ZnTiO3 (P21/c)
functional: r2SCANh
ΔHf: -2.63 eV per atom
measured: ZnTiO3 (R-3): formation enthalpy -309.1 kcal/mol, or -2.681 eV/atom (298 K)

orthorhombic AlGaNb₂Ti₄H₂(122) surface (Amm2)
functional: PBEsol
surface energy γ: 1.95 J/m^2

Pb4Zr3TiO12 (Cm), (11-1) surface
functional: r2SCAN
surface energy γ: 1.00 J/m^2

cubic HgSrBaGe (F4̄3m)
functional: r2SCAN
mass per unit volume: 6.44 g/cm^3
energy above the convex hull of competing phases: 22 meV per atom
cohesive energy per atom: 2.68 eV per atom

CdI2-type ZrTe₂
functional: r2SCAN
mass per unit volume: 5.90 g/cm^3
energy above the convex hull of competing phases: -85 meV per atom
cohesive energy per atom: 4.47 eV per atom
N(EF): 0.14 per eV per atom
measured: density 6.38 g/cm³, cohesive energy 4.58 eV per atom (heats of formation)

tetragonal NbTiO₄(100) surface (I4₁md)
functional: r2SCAN
surface energy γ: 0.65 J/m^2

MgSb2I2 (R3m), temperature: 600, bands: hse06, carriers: electrons, doping: 19
functional: phonons at Γ and the response to a field (r2SCAN+rVV10)
total (electronic + ionic) dielectric constant passed to AMSET: 8.7
effective POP energy: 24 meV

rhombohedral W₁₅O₅₀P₂ (R3̄)
functional: r2SCAN
high-frequency dielectric constant: 4.45
min ω_opt(Γ): -69 cm-1
highest zone-centre vibrational frequency including the LO shift: 1356 cm-1
largest principal value of Z*(W): 12.98 e
largest principal refractive index: 2.11

trigonal BeSc₃B₃S (P3m1)
functional: r2SCAN
mass per unit volume: 3.46 g/cm^3
energy above the convex hull of competing phases: 115 meV per atom
cohesive energy per atom: 5.65 eV per atom
N(EF): 0.45 per eV per atom

Ag3SeS2 (I-4m2)
functional: r2SCAN
Fermi velocity (RMS average): 4.62 10⁵ m/s
intraband plasma frequency for a-axis polarisation: 4.79 eV
b-axis plasma frequency: 4.79 eV
unscreened plasma frequency along c: 4.45 eV

rhombohedral CdCuCoZrSb₂ (R3m), temperature: 300
functional: Boltzmann equation in PET-MAD, on a structure that the potential relaxed and DFT didn't
MLIP-BTE ⟨κ_lat⟩ at 300 K: 2.04 W/mK
MLIP-BTE lattice thermal conductivity κL in the best-conducting direction at 300 K: 2.19 W/mK
lattice contribution to the thermal conductivity at 300 K, minimized over direction (Boltzmann equation, ML interatomic potential): 1.74 W/mK
highest-to-lowest directional ratio of lattice thermal conductivity κl at 300 K obtained by solving the BTE with a machine learning potential (MLP): 1.26
average lattice thermal conductivity without isotope scattering at 300 K from the Boltzmann transport equation with a machine-learned interatomic potential: 2.05 W/mK
average phonon linewidth-to-frequency ratio at 300 K from the Boltzmann transport equation with a machine-learned interatomic potential: 2.49 %

trigonal Na₃C₄S (P3m1)
functional: r2SCAN+rVV10, for the best-conducting or the mean polarisation
photon energy at which the imaginary part of the interband dielectric function reaches 1 (highest-conductivity polarization or polarization average): 0.44 eV
lowest plasmon energy for the electric field along the most conductive direction or averaged over directions: 1.71 eV